Simulation summary

r2SCAN+U+rVV10 gives Rb3Cd2CrCl9 (C2/m) a ΔE_f of -1.74 eV atom⁻¹.

DFT (r2SCAN) gives Ta2W4Mo (R-3m) a g(E_F) of 0.37 per eV per atom.

DFT (r2SCAN) gives Ni4AuSe8 (F-43m) a ħω_p (intraband, unscreened) of 2.52 eV, a lowest plasmon energy of 4.78 eV, an above-plasmon transparency window width of 0.00 eV, a plasmonic FOM (−Re ε/Im ε) at 633 nm of 0.11, a fraction of incident sunlight absorbed by an opaque specimen of 47 % and a visible light transmittance of a 10 nm film of 35 %.

DFT (r2SCAN) predicts that tau-Co21Al2B6 has an intraband plasma frequency of 2.65 eV, a r.m.s. Fermi speed of 1.83 ×10⁵ m/s, a product of resistivity and mean free path of 16.4 ×10⁻¹⁶ Ω m² and a degree of spin polarization of the current of 59 %.

DFT (r2SCAN) predicts that RhIr2Al8 (Immm) has a product of resistivity and electron mean free path along the least favourable axis of 30.6 ×10⁻¹⁶ Ω m².

r2SCAN+SOC gives Co3CuN (Pm-3m) a Co orbital moment for magnetization along the a axis of 0.049 Bohr magnetons, a Cu orbital moment for magnetization along the a axis of 0.004 Bohr magnetons and a N orbital moment for magnetization along the a axis of 0.003 Bohr magnetons.

DFT (r2SCAN) predicts that WH (P63/mmc) has a zz component of the W electric-field-gradient tensor in its principal axis system of -6.00 ×10²¹ V/m², an electric field gradient asymmetry η at the tungsten nucleus of 0.00 and a zz component of the H electric-field-gradient tensor in its principal axis system of -0.02 ×10²¹ V/m².

r2SCAN+rVV10 gives Y4In3Te8 (C2/m) a computed energy gap of 0.00 eV.

r2SCAN+rVV10 predicts that K3PuP2S8 (P21/c) has an average Bader volume of K of 21.8 Å^3, an average Bader volume of Pu of 20.1 Å^3, an average Bader volume of P of 9.7 Å^3 and an average Bader volume of S of 31.1 Å^3.

DFT (r2SCAN) predicts that Heusler ScPd2Al has a number of electrons in occupied 3d states per Sc atom of 1.7, a DOS-weighted average of E − E_F over occupied Sc 3d states of -2.79 eV, a number of electrons in occupied 4d states per Pd atom of 9.3, a DOS-weighted average of E − E_F over occupied Pd 4d states of -3.71 eV, a number of electrons in occupied 3p states per Al atom of 2.4 and a DOS-weighted average of E − E_F over occupied Al 3p states of -3.07 eV.

DFT (r2SCAN) predicts that PbSn(AsO4)2 (C2/m) has a number of electrons in occupied 2p states per O atom of 5.0 and a mean energy of the filled oxygen 2p states measured from the valence band edge of -2.35 eV.

DFT (r2SCAN) gives LiCrZrS4 (Imma) an energy separation to the next valence band of the same spin of 0.00 eV.

DFT (r2SCAN) predicts that BaPa2F11 (Ibam) has a total DOS at the Fermi energy calculated with SOC of 0.58 per eV per atom.

DFT (r2SCAN) gives Mg2IrGe2 (P4/mbm) a ΔE_f of -0.40 eV atom⁻¹.

r2SCAN+U gives trigonal Mn3B7O13F boracite a zz component of the Mn electric-field-gradient tensor in its principal axis system of 6.42 ×10²¹ V/m², an electric field gradient asymmetry η at the manganese nucleus of 0.43, a modulus of the manganese nuclear quadrupole coupling e²Qq/h of 51.2 MHz, a highest pure quadrupole resonance frequency of manganese of 14.9 MHz, a zz component of the F electric-field-gradient tensor in its principal axis system of -4.60 ×10²¹ V/m² and an electric field gradient asymmetry η at the fluorine nucleus of 0.01.

DFT (r2SCAN) predicts that La2SiO4Se (Pbcm) has a zz component of the Si electric-field-gradient tensor in its principal axis system of 2.09 ×10²¹ V/m², an electric field gradient asymmetry η at the silicon nucleus of 0.12, a zz component of the Se electric-field-gradient tensor in its principal axis system of 2.33 ×10²¹ V/m² and an electric field gradient asymmetry η at the selenium nucleus of 0.30.

DFT (r2SCAN) predicts that Sc2WFe5B2 (P4/mbm) has a magnetic moment of 0.00 μB/atom.

r2SCAN shifted to the HSE06 gap gives RbAgPtF6 (P312) a zero-frequency electronic refractive index of 1.54, a high-frequency dielectric constant of 2.38, a n(589 nm) of 1.56, a static electronic birefringence of 0.048, a birefringence at a wavelength of 589 nm of 0.057 and an Abbe number of 36.

r2SCAN+rVV10 gives In3ZrF7 (P1) a modulus of rigidity of 12.1 GPa, a Young's modulus E of 30.5 GPa, a negative ratio of transverse to axial strain of 0.26, a volumetric mass density of 4.90 g/cc, a hydrostatic bulk modulus of 21.0 GPa and a universal elastic anisotropy (A_U) of 1.7.

r2SCAN shifted to the HSE06 gap gives SrZrO3 (SZO) (Cmcm) a lowest photon energy with direct absorption coefficient α_dir ≥ 1 μm⁻¹ of 5.38 eV, a computed absorption onset energy minus bandgap of 0.29 eV, a lowest photon energy with direct absorption coefficient α_dir ≥ 10 μm⁻¹ of 5.75 eV, an absorption coefficient at 589 nm from direct transitions of 0.00 per μm and a maximum theoretical PV efficiency for a 0.5-micrometer-thick absorber (direct absorption only) of 0.0 %.

DFT (r2SCAN) gives IrPd3B2 (C2/m) an intraband plasma frequency of 4.04 eV, a r.m.s. Fermi speed of 5.31 ×10⁵ m/s, a product of resistivity and mean free path of 16.7 ×10⁻¹⁶ Ω m², a lowest Drude plasma frequency of 3.57 eV, a maximum Drude plasma frequency of 4.32 eV and a ρ_0λ along the best axis of 14.8 ×10⁻¹⁶ Ω m².

r2SCAN+rVV10 predicts that K4Ag2AsP (Amm2) has a cell volume per atom of 28.2 Å^3/atom.

DFT (r2SCAN) gives LaCu2As2O4Te2 (C2/m) a number of electrons in occupied 5d states per La atom of 1.1, a DOS-weighted average of E − E_F over occupied La 5d states of -4.69 eV, a number of electrons in occupied 4f states per La atom of 0.2, a DOS-weighted average of E − E_F over occupied La 4f states of -3.53 eV, a number of electrons in occupied 3d states per Cu atom of 9.8 and a DOS-weighted average of E − E_F over occupied Cu 3d states of -2.59 eV.

hybrid DFT (HSE06) predicts that KTlF3 (P-1) has a computed minimum direct band gap of 4.21 eV, a computed E_g^SOC of 3.77 eV and a computed direct gap E_g,dir with spin-orbit coupling included of 4.19 eV.